Simulation summary

| compound | symmetry | case | method | result |
|---|---|---|---|---|
| TaMo3Se8 (tantalum molybdenum selenide) | P-6m2 | - | PBE+D3(BJ) | cell length a 3.315 Å; unit cell dimension c 25.32 Å |
| Sb4 Si3 | I-43d | Ga-on-Si substitution, Ga doping level: 8.33% | DFT (PBE) | cell length a 9.205 Å; mean dopant–neighbour distance over the 4 closest atoms 2.751 Å; volumetric strain based on volume per atom 2.015 % |